Calculated properties

* trigonal ordered Al₀.₅Ga₀.₅N(112̄0) slab in P3m1, trigonal, 7.9 Å film: DFT (PBEsol) electron affinity 3.61 eV
* MnP-type nickel monosilicide(100) slab in Pnma, orthorhombic, 5.1 Å film: DFT (PBEsol) density of states within about 0.2 eV of the Fermi level 0.718 states/eV per atom
* rhombohedral In₂NAs in R3m, rhombohedral, O_N, under -2% of biaxial strain in the (0001) plane (on the ordered crystal's own axes), 1 in 7: MACE-MPA-0 (machine-learned potential) substitution energy -2.74 eV
* tetragonal Ba₂TaZrO₆ in P4/mmm, tetragonal, neutral V_Ba, 30-atom cell: DFT (PBEsol) mean outward shift of the defect site's first shell of neighbours 0.074 Å, largest shift of a host atom 0.138 Å